Calculated properties

At the r²SCAN level, ThMnGe (P4/nmm) shows a net magnetic moment of 0.0 μB per atom.

At the r²SCAN level, defect chalcopyrite Al2HgS4 shows a net magnetic moment of 0.0 μB per atom.

According to r2SCAN+rVV10, InMo2Ta7 (Cmcm, orthorhombic) has a net magnetic moment of 0.0 μB per atom.

At the r2SCAN+rVV10 level, Au4Lu (I4/m, tetragonal) shows a net magnetic moment of 0.0 μB per atom.

At the r2SCAN+U+rVV10 level, CrOCl (Pmmn) (remark: the magnetic order is undecided) shows a net magnetic moment of 1.0 μB per atom.

At the r²SCAN level, Al4Sr (I4/mmm, tetragonal) shows a net magnetic moment of 0.0 μB per atom.

According to r2SCAN+rVV10, HfAsSe (P4/nmm, tetragonal) has a net magnetic moment of 0.0 μB per atom.

At the r2SCAN+rVV10 level, LiIrBi (P4/nmm) shows a net magnetic moment of 0.0 μB per atom.

At the GGA-PBEsol level, RbNaZrF6 (P3m1) shows a net magnetic moment of 0.0 μB per atom.

At the r²SCAN level, Li3BN2 (P21/c, monoclinic) shows a net magnetic moment of 0.0 μB per atom.

At the r²SCAN level, InPtAc (P-62m, hexagonal) shows a net magnetic moment of 0.0 μB per atom.

At the vdW-DF-cx level, Sn2ThO4 (I4/mmm, tetragonal) shows a net magnetic moment of 0.0 μB per atom.

According to r2SCAN+rVV10, Cs2AgSbBr6 double perovskite (Fm-3m) has a net magnetic moment of 0.0 μB per atom.

At the r²SCAN level, Pd2YSr (Pmmn, orthorhombic) shows a net magnetic moment of 0.0 μB per atom.

At the r²SCAN level, AlScBa2SiO7 (P21/m, monoclinic) shows a net magnetic moment of 0.0 μB per atom.

At the r²SCAN level, MgSb2As2 (P41212, tetragonal) shows a net magnetic moment of 0.0 μB per atom.

At the r²SCAN level, Cu2GdNaP2 (P-3m1, trigonal) (remark: the magnetic order is undecided) shows a net magnetic moment of 1.2 μB per atom.

At the r²SCAN level, Pb2Al10Mn7 (P4/nmm, tetragonal) (remark: the magnetic order is undecided) shows a net magnetic moment of 0.0 μB per atom.

According to r2SCAN+rVV10, La2PCl2 (R-3m, rhombohedral) has a net magnetic moment of 0.0 μB per atom.

At the r²SCAN level, Sn2AgPd (P-3m1, trigonal) shows a net magnetic moment of 0.0 μB per atom.

According to r²SCAN, SnIrSb (F-43m, cubic) has a net magnetic moment of 0.0 μB per atom.

At the r2SCAN+rVV10 level, CaTl2XeSe2 (R-3m, rhombohedral) shows a net magnetic moment of 0.0 μB per atom.

According to r²SCAN, Li2ZnS2 (Fdd2) has a net magnetic moment of 0.0 μB per atom.

At the HSE06+D3 level, MnBrCl (P3m1) shows a net magnetic moment of 0.0 μB per atom.

According to HSE06+D3, AlTlSe2 (I4/mcm, tetragonal) has a net magnetic moment of 0.0 μB per atom.

At the r²SCAN level, Ir4AcB4 (I4/m, tetragonal) shows a net magnetic moment of 0.0 μB per atom.

At the r²SCAN level, GaNiZr (P-62m, hexagonal) shows a net magnetic moment of 0.0 μB per atom.

According to rev-vdW-DF2, LaTe3 (P21/m, monoclinic) has a net magnetic moment of 0.0 μB per atom.

At the r2SCAN+rVV10 level, NbOBr2 (C2) shows a net magnetic moment of 0.0 μB per atom.

At the r²SCAN level, SnLuBaSe (Cmcm, orthorhombic) shows a net magnetic moment of 0.0 μB per atom.

At the r²SCAN level, Ta2N3 (P-4m2, tetragonal) shows a net magnetic moment of 0.0 μB per atom.

At the r2SCAN+rVV10 level, Mo2SrN3 (P-6m2, hexagonal) shows a net magnetic moment of 0.0 μB per atom.